Simulation summary

r²SCAN predicts that NbCrMnGa intermetallic [F-43m, no. 216] has a DOS at E_F of 0.025 per eV per atom. r²SCAN gives Sc2Pt2In3Ga [Cm] a real dielectric function ε_1(633 nm) of -0.31 and an imaginary part of the dielectric constant at a wavelength of 633 nm of 20. r²SCAN gives BiAgGe2S6 [C2/c, no. 15] a conduction-band effective mass 4° off the bc-plane normal of 0.34 m_0, an electron effective mass at 4° from the c axis of 0.67 m_0 and an electron effective mass along b of 0.81 m_0. r²SCAN predicts that Co2NiPt9 intermetallic [P4/mmm, no. 123] has an average volume of cobalt atoms by Bader partitioning of 9.7 Å3, an average volume of nickel atoms by Bader partitioning of 10.0 Å3 and an average volume of platinum atoms by Bader partitioning of 16.0 Å3. HSE06 gives RuAg3I2Cl6 [C2/m, no. 12] a calculated band gap of 0.00 eV. r²SCAN gives calcium tin phosphide (Ca5Sn2P6) [Pbam, no. 55] a K_0 of 53 GPa. r²SCAN predicts that La5Al2Sn5 intermetallic [C2/m, no. 12] has a number of 5d electrons per lanthanum atom in filled states of 2.2, a barycentre of the filled part of the La 5d band referenced to the Fermi energy of -1.80 eV, a number of 4f electrons per lanthanum atom in filled states of 0.1, a barycentre of the filled part of the La 4f band referenced to the Fermi energy of -1.39 eV, a number of 3p electrons per aluminum atom in filled states of 2.1 and a barycentre of the filled part of the Al 3p band referenced to the Fermi energy of -2.79 eV. r2SCAN+rVV10 gives Sn5SbSe4 [I4/m, no. 87] a V_zz at the Sb nucleus of 16.6 ×10²¹ V/m², a η of the EFG at Sb of 0.00, a magnitude of C_Q(Sb) of 218 MHz, a highest nuclear quadrupole resonance frequency of antimony of 65.3 MHz, a V_zz at the Se nucleus of -2.52 ×10²¹ V/m² and a η of the EFG at Se of 0.32.